According to r²SCAN, the (551) surface of cubic K2SiF6 (space group Fm-3m) has a γ_surf of 0.22 J m⁻².
At the r²SCAN level, Sr4Ca4Ti3Ge5O24 (101) (space group I41/a) (remark: perhaps lowered by a distortion) shows a γ_surf of 1.51 J m⁻².
At the r²SCAN level, IrMoO6 (100) (space group P21/c) shows a γ_surf of 0.59 J m⁻².
At the GGA-PBEsol level, the (100) surface of Zr3V3C (space group Fd-3m) shows a γ_surf of 2.36 J m⁻².
Experiment gives Si3N4 (phase not stated) a mean surface energy of 1.8 J/m² (clean powder). At the r²SCAN level, the (311) surface of γ-Si3N4 (space group Fd-3m) shows a γ_surf of 2.96 J m⁻².
According to r²SCAN, BiInO3 (111) (space group P-1) has a γ_surf of 0.75 J m⁻².
According to r²SCAN, the (001) surface plane of breyite (CaSiO3) (space group P-1) has a γ_surf of 0.50 J m⁻².
At the r²SCAN level, hexagonal Laves phase HfFe2 (10-13) shows a γ_surf of 2.59 J m⁻².
At the r²SCAN level, the (100) surface plane of NaTcO(AsO4) (space group Pna21) shows a γ_surf of 0.64 J m⁻².
According to r2SCAN+rVV10, the (101) surface of CsCu2F6 (space group I41/amd) has a γ_surf of 0.52 J m⁻².
According to r2SCAN+rVV10, Fr3NaPt2BiSb3 (001) (space group Pm) has a γ_surf of 0.24 J m⁻².
According to r²SCAN, TiTaB4 (0001) (space group P6/mmm) has a γ_surf of 3.43 J m⁻².
At the r²SCAN level, ScNiAl2 (170) (space group Cmcm) (without spin polarization) shows a γ_surf of 1.75 J m⁻².
At the r²SCAN level, half-Heusler YNiSb (310) (without spin polarization) shows a γ_surf of 1.42 J m⁻².
At the r²SCAN level, Hg3Cd4Te6I2 (10-10) (space group P3m1) shows a γ_surf of 0.17 J m⁻².
At the r²SCAN level, TlCoO2 (100) (space group Cmc21) shows a γ_surf of 0.41 J m⁻².
According to r²SCAN, Mn7W2N9 (110) (space group C2) has a γ_surf of 1.75 J m⁻².
According to r²SCAN, Ta2Mn3Al (11-26) (space group R-3m) has a γ_surf of 2.62 J m⁻².
According to r²SCAN, TiAg4 (121) (space group I4/m) has a γ_surf of 1.22 J m⁻².
According to r²SCAN, Mg3GaN3 (010) (space group Cc) has a γ_surf of 0.95 J m⁻².
At the r²SCAN level, BaV3O8 (11-2) (space group P21/m) (remark: perhaps lowered by a distortion) shows a γ_surf of 0.64 J m⁻².
At the r²SCAN level, Ta3CoB3 (023) (space group Cmcm) shows a γ_surf of 3.66 J m⁻².
At the r²SCAN level, the (110) surface plane of Mg2(CH2O2N)(BO3) (space group Ama2) shows a γ_surf of 0.61 J m⁻².
At the r²SCAN level, Y2Fe14Co3 (11-20) (space group R-3m) shows a γ_surf of 2.16 J m⁻².